Calculated properties

[HSE06 hybrid DFT] (101)-oriented Cu2InAlSe4 surface (space group I-4), Se termination above Al, from the bulk band edges: electron affinity (EA) = 4.41 eV
[r2SCAN meta-GGA] PtSbS (space group P213), (100) surface, ending in SbS over Pt: mean of the two principal surface stresses (tension positive) = 3.3 N/m
[r2SCAN+rVV10] (100)-oriented Cs2Te2 surface (space group Pbam), Cs termination above Te: Cs surface-atom displacement along the outward normal, referenced to the slab center = -0.05 Å
[HSE06 hybrid DFT] bulk 2H-WS2, C diffusing interstitially, neutral: migration energy barrier E_m parallel to the (0 0 1) plane = 2.65 eV